[PET-MAD-S 1.6 (machine-learned potential)] (100)-oriented HfPt8 surface (space group I4/mmm), 4.2 Å thick layer: surface energy σ = 2.3 J m-2
[DFT-PBEsol] CaF2 (space group Fm-3m), Mn_Ca defect, 1-in-8 replacement: energy of substitution = 5.4 eV